compound; symmetry; case; functional; remark; result
tetragonal FLaO; -; S incorporated on the F sublattice (S_{F}), optimal growth conditions for forming the defect; r²SCAN with HSE06 band edges; -; "defect formation energy of the +2 charge state for E_F at the valence band edge -0.56 eV; defect formation energy of the +1 charge state for E_F at the valence band edge 0.52 eV"
Co3Cr2Ni3; Pmmm; -; r²SCAN + SOC; -; "Cr orbital moment for magnetization along the c axis -0.004 μ_B; orbital moment μ_L of Cr for spins parallel to the a axis -0.002 μ_B"
Cr2MoSi; Ama2; -; r²SCAN + SOC; -; "magnetocrystalline anisotropy constant 0.029 MJ/m³; anisotropy energy E_ani 0.0091 meV per magnetic atom"
Al4AuGe2La; R-3m; 197Au Mössbauer effect; DFT (r2SCAN); -; "nuclear quadrupole splitting of Au 0.62 mm/s; principal EFG component V_zz at the Au site 5.86 ×10²¹ V/m²; electric field gradient asymmetry η at the gold nucleus 0.00"
Co4PtV; P6/mmm; -; r²SCAN + SOC; -; "magnetocrystalline anisotropy constant -3.17 MJ/m³; anisotropy energy E_ani -0.29 meV per magnetic atom"
Fe6ScSi6; P6/mmm; -; r²SCAN + SOC; -; "magnetocrystalline anisotropy constant 0.25 MJ/m³; anisotropy energy E_ani 0.042 meV per magnetic atom"
BiS2(10-1)/MgSiAs2(001) junction; -; -; r²SCAN+rVV10; -; interface dipole potential step ΔV 0.16 eV
amorphous Co0.67Hf0.17Si0.09B0.07 alloy; -; -; DFT (r2SCAN); "a learned potential made the glass; the density missed its lab check"; "mean coordination by solid-angle shells 12.065; mean bond length by solid-angle shells 2.572 Å"
BaAg5(0001)/B(10-11) junction; -; -; r²SCAN+rVV10; -; interface dipole potential step ΔV -1.11 eV
urusovite (AlAsCuO5); -; -; DFT (r2SCAN); -; Néel temperature 4.1 K
Fe2HfAl; P4/mmm; -; r²SCAN + SOC; -; "magnetocrystalline anisotropy constant 2.37 MJ/m³; anisotropy energy E_ani 0.42 meV per magnetic atom"
a-Se0.62Te0.28As0.1; -; -; DFT (r2SCAN); -; static dielectric constant 12.563